{"formula": "Cs₂PtCl₃F₃", "sg": "Fmm2", "xc": "HSEsol", "remark": "doubtful: it includes the strain energy of another functional's geometry", "E_mix (ref. Cs₂PtF₆ and Cs₂PtCl₆, both Fm3̄m) [meV per atom]": 31.52}